DFT results

[TASK] CdSnSCl2 (space group Cmcm), sheet, 1 layer: electron affinity = 2.30 eV
[HSE06 hybrid DFT] Hg2Cd2SeTe3 (space group Pmm2, no. 25): a-axis lattice constant = 4.579 Å, unit-cell parameter b = 9.149 Å, cell parameter along the c axis = 6.446 Å
[PET-OMat-S (machine-learned potential)] InSc2N3 (space group P4/nmm, no. 129): formation energy from the elements = -1.20 eV atom⁻¹
[r2SCAN meta-GGA] (100) Al2Ga2Mg surface (space group I4/mmm, no. 139), 10.3 Å film: surface energy = 0.83 J m-2
[evGW0@r²SCAN] AlB4N5 (space group I-4): calculated maximum gap around the Fermi energy = 5.552 eV, calculated HOMO-LUMO energy gap ΔE_HL = 5.552 eV
[r²SCAN+SOC] Zn6AuAg3Rh2 (space group I4mm, no. 107): cell volume per atom = 14.8 Å3/atom
[PET-OMat-S (machine-learned potential)] NiTiHf2 (space group P4/mmm, no. 123): B_0 = 121 GPa
[r2SCAN meta-GGA] Ga5As3Te3 (space group Pmm2, no. 25): electronic DOS in a window of about ±0.4 eV centered on the Fermi energy = 0.040 states/eV per atom
[OFR2] SnHfS2SeTe (space group P1, no. 1) (remark: doubtful: it includes the strain energy of another functional's geometry): ΔH_mix relative to Hf2S2SeTe (Pm) and Sn2S2SeTe (Pm) = 30.68 meV per atom
[r2SCAN meta-GGA] (001) IrPTe surface (space group Pbca, no. 61), 12.2 Å film: surface energy = 0.74 J m-2
[r2SCAN meta-GGA] (110) PtLaGeSi surface (space group P2_1/m, no. 11), 9.0 Å film: surface energy = 1.34 J m-2
[HSE06 hybrid DFT] (110) Co2RuGeSi2 surface (space group P4mm, no. 99), 4.1 Å film: magnetic moment per atom = 0.38 Bohr magnetons per atom
[r2SCAN meta-GGA] ordered Hf0.25Ti0.75O2 (space group Immm, no. 71), nitrogen dopant on an oxygen site (site 2 of 3), 1 in 32: calculated maximum gap around the Fermi energy = 1.612 eV, calculated HOMO-LUMO energy gap ΔE_HL = 1.612 eV
[r²SCAN+D3(BJ)-ATM] CsRb3Zn2Sn2 (space group Pm), Ga substituting for Zn, 1 in 8: total spin magnetic moment of the cell = 1 μB, maximum local spin moment = 0.122 μB
[DFT (PBEsol)] BaHf3N4 (space group P63/mmc), P substituting for N (3-fold site), 1 in 24: electronic DOS in a window of about ±0.4 eV centered on the Fermi energy = 0.260 states/eV per atom
[r²SCAN+SOC] (10-10) Cu6La2Sr surface (space group P6/mmm, no. 191), 6.4 Å film: electronic DOS in a window of about ±0.2 eV centered on the Fermi energy = 0.849 states/eV per atom
[PET-OMAD-S (machine-learned potential)] Sr2Au3AgAl4 (space group C222), Cd substituting for Al (site 3 of 3), 1 in 12: ΔE_sub = 0.45 eV
[HSE12s] In4Ga2P3As3 (space group P-4m2), neutral In-on-As antisite (next to 4 Ga), 24-atom cell (remark: doubtful: the moment doesn't fit the electron count, so bands are partly filled on this k-mesh): calculated HOMO-LUMO energy gap ΔE_HL = 0.000 eV, total spin magnetic moment of the cell = 1 μB, maximum local spin moment = 0.206 μB
[r²SCAN+rVV10] Ni2ZrHf2Si3 (space group C2/m, no. 12), gallium dopant on a silicon site (next to 1 Hf, 3 Ni, 1 Si and 4 Zr), 16.7% Ga: electronic DOS in a window of about ±0.4 eV centered on the Fermi energy = 0.556 states/eV per atom
[DFT (PBEsol)] ZrTa5Mo6 (space group Immm): electronic DOS in a window of about ±0.4 eV centered on the Fermi energy = 0.871 states/eV per atom, G_VRH = 70.04 GPa, VRH Young's modulus = 190.8 GPa, ν_VRH = 0.362, polycrystalline P-wave velocity = 4.963 km s⁻¹, transverse elastic wave velocity in the polycrystal = 2.308 km s⁻¹
[r2SCAN meta-GGA] (100) TiSiC2 surface (space group P-4m2, no. 115), 14.3 Å film: calculated bandgap energy = 0.75 eV
[PBEsol+SOC] BeP2 (space group C2/c, no. 15): calculated maximum gap around the Fermi energy = 0.725 eV, calculated HOMO-LUMO energy gap ΔE_HL = 0.725 eV
[r2SCAN meta-GGA] BiLi2RbCl6 (space group R-3, no. 148), antimony dopant on a bismuth site, 1 in 4: ΔE_sub = 0.75 eV
[DFT (PBEsol)] ordered Sc0.5In0.5N (space group P-4m2, no. 115), neutral indium on the scandium site, 32-atom cell, from the pure elements: ΔE_f = 3.46 eV
[r²SCAN+SOC] MgAu6Zn5 (space group C2/m), neutral C interstitial, 24-atom cell, from the pure elements (remark: doubtful: it includes the strain energy of another functional's geometry): ΔE_f = 3.57 eV
[r2SCAN meta-GGA] (10-11) Pd3S2 surface (space group R32, no. 155), 8.7 Å film: surface energy = 0.61 J m-2
[HSE06 hybrid DFT] Al2O3 (space group Pm, no. 6): a-axis lattice constant = 7.198 Å, unit-cell parameter b = 3.044 Å, cell parameter along the c axis = 7.585 Å
[LAK] NiGe2 (space group Fm-3m, no. 225), neutral germanium on the nickel site, 24-atom cell: electronic DOS in a window of about ±0.4 eV centered on the Fermi energy = 0.337 states/eV per atom
[r2SCAN meta-GGA] Ni4La2Sb2CN (space group C2/m, no. 12): calculated bandgap energy = 0.00 eV
[WC] tetragonal YC2 (space group I4/mmm, no. 139), chlorine dopant on a carbon site, 1 in 16: electronic DOS in a window of about ±0.4 eV centered on the Fermi energy = 0.259 states/eV per atom
[TM] Ni6Pt5V (space group Immm, no. 71): electronic DOS in a window of about ±0.4 eV centered on the Fermi energy = 1.348 states/eV per atom
[DFT (PBEsol)] AuScY2 (space group Imm2, no. 44): electronic DOS in a window of about ±0.2 eV centered on the Fermi energy = 1.040 states/eV per atom, average v_F = 2.585 10⁵ m/s